Computed values

Q: What does DFT (PBE) give for Ni3CuIn2 (P-6m2)?
A: The density of states N(E) averaged over approximately EF ± 0.2 eV is 0.521 states/eV per atom.

Q: What does DFT (PBEsol) give for orthorhombic In₂Al₂PBi₃ (Pmm2, no. 25) (-1.2% biaxial strain in the (010) plane)?
A: The E_strain is 2.471 meV per atom and the mean biaxial stress (tension positive) is -1.028 GPa.

Task: estimate the hybrid DFT (HSE06) result for a two-dimensional crystal of ordered GaSe₀.₅S₀.₅ (+2% uniaxial strain along a shortest lattice vector, other dimensions held) (remark: doubtful).
Answer: ionization potential 6.4 eV

Q: What does DFT (LDA) give for WReS3Te (P3m1)?
A: The density of states N(E) averaged over approximately EF ± 0.2 eV is 0.498 states/eV per atom and the largest atomic spin magnetic moment is 0.000 μB.

Task: estimate the r2SCAN+rVV10 result for trigonal RuRhBr₆ (P3̄1m, no. 162).
Answer: calculated Eg 0.2 eV

Task: estimate the DFT (PBEsol) result for cubic ordered Sn₀.₅Si₀.₅O₂ (F4̄3m, no. 216) (remark: without LO-TO splitting).
Answer: top zone-centre optical mode 1080 cm-1

Task: estimate the DFT (PBE) result for tetragonal Ni₂Cu₂N (P4/mmm, no. 123) (+1.6% uniaxial strain along [110]).
Answer: total magnetic moment per atom 0.1 Bohr magnetons per atom

Q: What does rigid-ion Morse (force field) give for rhombohedral ordered Mg₁.₅Zn₀.₅SiO₄ (R3̄m, no. 166) (+1.6% biaxial strain in the (0001) plane)?
A: The mean atomic volume is 10 Å³ per atom.

Task: estimate the GFN1-xTB (tight binding) result for rhombohedral GeSi₂C₂ (R3m, no. 160) (at 0.5 GPa) (remark: doubtful: it relaxed to a cell whose proportions differ from the given one's by over 8%).
Answer: density of states N(E) averaged over approximately EF ± 0.2 eV 0.331 states/eV per atom

Q: What does MACE-MPA-0 (machine-learned potential) give for trigonal Pb₂GeSe₃ (P3m1, no. 156)?
A: The E_f is -0.4 eV/atom.

Task: estimate the AM05 result for monoclinic Ga₂NP (Cm, no. 8) (+1% uniaxial strain along [001]).
Answer: calculated Eg 0.0 eV

Task: estimate the DFT (LDA) result for SrSi2 (P-3m1).
Answer: ab-plane ρ × λ 24.38 10⁻¹⁶ Ω m² and c-axis resistivity–mean free path product 37.02 10⁻¹⁶ Ω m²

Q: What does hybrid DFT (HSE06) give for tetragonal CaIn₂Te₄ (I4̄, no. 82)?
A: The calculated direct band gap is 2.067 eV.

Q: What does DFT (PBE) give for rhombohedral Sc₂LaAlO₆ (R3, no. 146) (at 3 GPa)?
A: The volume strain εV is -1.867 %.

Q: What does HSE06@PBE give for rhombohedral ordered Cd₀.₅Zn₀.₅S (R3m, no. 160) (-1.5% biaxial strain in the (10-10) plane)?
A: The calculated Eg is 2.4 eV.

Task: estimate the DFT (PBEsol) result for InSbNi2O6 (R3) (+1% biaxial strain in the (0001) plane).
Answer: strain perpendicular to the (0001) plane -1.141 %